Calculated properties

tetragonal In<sub>5</sub>PtBa (P4/mmm) | r²SCAN | average QTAIM atomic volume of Ba: 25.2 Å3 | average QTAIM atomic volume of Pt: 26.5 Å3 | average QTAIM atomic volume of In: 26.5 Å3
orthorhombic C<sub>4</sub>H<sub>4</sub>ClN<sub>3</sub> (Cmce) | r²SCAN+rVV10 | average QTAIM atomic volume of C: 7.9 Å3 | average QTAIM atomic volume of H: 4.5 Å3 | average QTAIM atomic volume of N: 15.0 Å3 | average QTAIM atomic volume of Cl: 29.0 Å3
monoclinic Zn<sub>6</sub>Au<sub>2</sub>Pd (C2/m) | r²SCAN | average QTAIM atomic volume of Pd: 17.9 Å3 | average QTAIM atomic volume of Au: 19.8 Å3 | average QTAIM atomic volume of Zn: 12.5 Å3
monoclinic Zn<sub>4</sub>CaGe<sub>2</sub> (P2/m) | r²SCAN | average QTAIM atomic volume of Ca: 14.2 Å3 | average QTAIM atomic volume of Zn: 15.4 Å3 | average QTAIM atomic volume of Ge: 24.1 Å3
orthorhombic Rb<sub>3</sub>EuB<sub>2</sub>O<sub>6</sub> (Pnnm) | r²SCAN | average QTAIM atomic volume of Rb: 24.6 Å3 | average QTAIM atomic volume of Eu: 15.4 Å3 | average QTAIM atomic volume of B: 1.8 Å3 | average QTAIM atomic volume of O: 16.8 Å3
monoclinic Al<sub>2</sub>Ce<sub>3</sub>I<sub>2</sub> (C2/m) | r²SCAN+rVV10 | average QTAIM atomic volume of Ce: 26.2 Å3 | average QTAIM atomic volume of Al: 27.2 Å3 | average QTAIM atomic volume of I: 43.6 Å3
rhombohedral AgScSe<sub>2</sub>O<sub>8</sub> (R-3) | r²SCAN | average QTAIM atomic volume of Ag: 20.4 Å3 | average QTAIM atomic volume of Sc: 8.4 Å3 | average QTAIM atomic volume of Se: 7.9 Å3 | average QTAIM atomic volume of O: 14.4 Å3
tetragonal Ag<sub>3</sub>Y<sub>2</sub> (I4/mmm) | r²SCAN | average QTAIM atomic volume of Y: 16.6 Å3 | average QTAIM atomic volume of Ag: 26.2 Å3
monoclinic GaCoLa<sub>5</sub> (C2/c) | r²SCAN | average QTAIM atomic volume of La: 29.8 Å3 | average QTAIM atomic volume of Co: 25.4 Å3 | average QTAIM atomic volume of Ga: 35.1 Å3
FeP3 (Im-3) | r²SCAN | average QTAIM atomic volume of Fe: 10.2 Å3 | average QTAIM atomic volume of P: 16.2 Å3
tetragonal Zn<sub>4</sub>Cu<sub>3</sub>Pd (P4/mmm) | r²SCAN | average QTAIM atomic volume of Pd: 16.9 Å3 | average QTAIM atomic volume of Cu: 12.7 Å3 | average QTAIM atomic volume of Zn: 12.0 Å3
LaBiS3 (P21/c) | r²SCAN+rVV10 | average QTAIM atomic volume of La: 21.6 Å3 | average QTAIM atomic volume of Bi: 23.4 Å3 | average QTAIM atomic volume of S: 28.3 Å3
monoclinic MnNa<sub>2</sub>GeO<sub>4</sub> (Pc) | r²SCAN+U | average QTAIM atomic volume of Na: 8.9 Å3 | average QTAIM atomic volume of Mn: 13.0 Å3 | average QTAIM atomic volume of Ge: 8.2 Å3 | average QTAIM atomic volume of O: 18.0 Å3
Rh4Pd (Immm) | r²SCAN | average QTAIM atomic volume of Rh: 13.9 Å3 | average QTAIM atomic volume of Pd: 14.0 Å3
orthorhombic AuAgZr (Imm2) | r²SCAN | average QTAIM atomic volume of Zr: 14.5 Å3 | average QTAIM atomic volume of Ag: 18.9 Å3 | average QTAIM atomic volume of Au: 22.6 Å3
trigonal TiTlCsF<sub>6</sub> (P312) | r²SCAN | average QTAIM atomic volume of Cs: 38.9 Å3 | average QTAIM atomic volume of Tl: 32.1 Å3 | average QTAIM atomic volume of Ti: 6.5 Å3 | average QTAIM atomic volume of F: 17.2 Å3
monoclinic C<sub>12</sub>H<sub>12</sub>Br<sub>4</sub>O<sub>2</sub> (C2/c) | r²SCAN+rVV10 | average QTAIM atomic volume of C: 8.8 Å3 | average QTAIM atomic volume of H: 6.5 Å3 | average QTAIM atomic volume of O: 13.3 Å3 | average QTAIM atomic volume of Br: 35.3 Å3
monoclinic Ni<sub>3</sub>Li<sub>2</sub>TeO<sub>8</sub> (C2/m) | r²SCAN+U | average QTAIM atomic volume of Li: 3.2 Å3 | average QTAIM atomic volume of Ni: 8.1 Å3 | average QTAIM atomic volume of Te: 8.5 Å3 | average QTAIM atomic volume of O: 13.2 Å3
orthorhombic ZrRb<sub>2</sub>S<sub>3</sub> (Cmcm) | r²SCAN+rVV10 | average QTAIM atomic volume of Rb: 29.2 Å3 | average QTAIM atomic volume of Zr: 13.8 Å3 | average QTAIM atomic volume of S: 36.8 Å3
monoclinic GaY<sub>4</sub>Se<sub>2</sub>S (P2/m) | r²SCAN | average QTAIM atomic volume of Y: 16.2 Å3 | average QTAIM atomic volume of Ga: 33.2 Å3 | average QTAIM atomic volume of Se: 32.2 Å3 | average QTAIM atomic volume of S: 28.7 Å3
orthorhombic CoNbP (Pnma) | r²SCAN | average QTAIM atomic volume of Nb: 12.8 Å3 | average QTAIM atomic volume of Co: 10.6 Å3 | average QTAIM atomic volume of P: 14.6 Å3
orthorhombic Pt<sub>3</sub>CoNb<sub>4</sub> (Pmm2) | r²SCAN | average QTAIM atomic volume of Nb: 13.6 Å3 | average QTAIM atomic volume of Co: 14.4 Å3 | average QTAIM atomic volume of Pt: 19.4 Å3
orthorhombic AlAg<sub>3</sub>Ca<sub>2</sub> (Fmmm) | r²SCAN | average QTAIM atomic volume of Ca: 14.6 Å3 | average QTAIM atomic volume of Ag: 29.9 Å3 | average QTAIM atomic volume of Al: 20.4 Å3
orthorhombic Zn<sub>4</sub>NiZr (Pmma) | r²SCAN | average QTAIM atomic volume of Zr: 15.3 Å3 | average QTAIM atomic volume of Ni: 14.2 Å3 | average QTAIM atomic volume of Zn: 14.8 Å3
rhombohedral RhCo<sub>5</sub>O<sub>8</sub> (R-3m) | r²SCAN+U | average QTAIM atomic volume of Co: 8.7 Å3 | average QTAIM atomic volume of Rh: 11.5 Å3 | average QTAIM atomic volume of O: 10.3 Å3
cubic Bi<sub>2</sub>Mg<sub>6</sub>PN (Fm-3m) | r²SCAN | average QTAIM atomic volume of Mg: 6.5 Å3 | average QTAIM atomic volume of Bi: 51.5 Å3 | average QTAIM atomic volume of P: 35.3 Å3 | average QTAIM atomic volume of N: 22.2 Å3
hexagonal SnHgYb (P6<sub>3</sub>mc) | r²SCAN | average QTAIM atomic volume of Yb: 18.2 Å3 | average QTAIM atomic volume of Hg: 29.0 Å3 | average QTAIM atomic volume of Sn: 29.9 Å3
orthorhombic BiMgSr<sub>2</sub>Sb (Cmc2<sub>1</sub>) | r²SCAN+rVV10 | average QTAIM atomic volume of Sr: 22.0 Å3 | average QTAIM atomic volume of Mg: 8.5 Å3 | average QTAIM atomic volume of Bi: 64.1 Å3 | average QTAIM atomic volume of Sb: 54.9 Å3
C15H10BrFO2S (P-1) | r²SCAN+rVV10 | average QTAIM atomic volume of C: 10.4 Å3 | average QTAIM atomic volume of H: 6.5 Å3 | average QTAIM atomic volume of O: 15.0 Å3 | average QTAIM atomic volume of S: 15.9 Å3 | average QTAIM atomic volume of Br: 34.8 Å3 | average QTAIM atomic volume of F: 13.7 Å3
monoclinic TiAgKTe<sub>3</sub> (P2<sub>1</sub>/m) | r²SCAN+rVV10 | average QTAIM atomic volume of K: 21.6 Å3 | average QTAIM atomic volume of Ag: 20.8 Å3 | average QTAIM atomic volume of Ti: 11.3 Å3 | average QTAIM atomic volume of Te: 39.7 Å3
C13H22O5 (P-1) | r²SCAN+rVV10 | average QTAIM atomic volume of C: 7.3 Å3 | average QTAIM atomic volume of H: 6.3 Å3 | average QTAIM atomic volume of O: 15.1 Å3
tetragonal AgBaTe<sub>2</sub>Se<sub>4</sub> (I-42m) | r²SCAN+rVV10 | average QTAIM atomic volume of Ag: 21.4 Å3 | average QTAIM atomic volume of Ba: 27.0 Å3 | average QTAIM atomic volume of Te: 30.1 Å3 | average QTAIM atomic volume of Se: 29.4 Å3